Calculated properties

Task: estimate the DFT-r2SCAN result for CaScB2O6 (space group R-3).
Answer: unscreened free-carrier plasma energy ħω_p 1.18 eV, smallest principal Drude plasma energy ħω_p 0.49 eV, solar absorptance αs (opaque) 89 %, visible light transmittance of a 10 nm film 91 %, width of the energy range where the principal components of Re ε differ in sign 0.00 eV and average interband dielectric loss factor ε″ over the 800–2500 nm band 2.9

Q: What does DFT-r2SCAN give for inverse Heusler RhFe2Si?
A: The wavelength of the reflectance dip is 420 nm and the reflectance R(λ_dip) is 41 %.

Q: What does DFT-r2SCAN give for W2AlKO8 (space group P-3m1)?
A: The me* is 6.00 m_0.

Q: What does r²SCAN+rVV10 give for C7H8N2S (space group P2_1/c)?
A: The carbon 2p occupation number per atom is 2.7, the occupied C 2p band center relative to the valence band maximum is -4.86 eV, the hydrogen 1s occupation number per atom is 0.6, the occupied H 1s band center relative to the valence band maximum is -6.45 eV, the nitrogen 2p occupation number per atom is 3.9 and the occupied N 2p band center relative to the valence band maximum is -5.93 eV.